compound; case; theory; total spin population on the Hf atoms [electrons]; total spin population on the Lu atoms [electrons]; total spin population on the O atoms [electrons]; total spin population on the Sn atoms [electrons]
monoclinic HfO2; Sn replacing Hf neighboring Lu replacing Hf, charge 0, spin 1/2, about C1 symmetry; HSE06; -0.02; 0.01; 1.02; -0.01